When a neutral In vacancy (12-fold site) in ScAuIn5 (space group P4/mmm) (28-atom cell) is calculated with DFT (r2SCAN), the mean outward relaxation of the nearest neighbours around the defect is -0.116 angstrom and the largest displacement magnitude among host-lattice atoms is 0.286 angstrom.